wurtzite aluminum nitride in P63mc, #186, Ga–H defect pair (Ga_Al–H_i), charge 0, spin 1/2, about Cs symmetry, nucleus: Al with 4 N at 1.88 to 1.90 Å, 3.97 Å from the atom with the most spin, mean of 2 alike by DD-PBE0 on HSE06 geometries (remark: this charge is never the stable one) → quadrupole coupling eQVzz/h of ²⁷Al 1.77 MHz, net spin on the atom (in its Voronoi cell) 0.011 electrons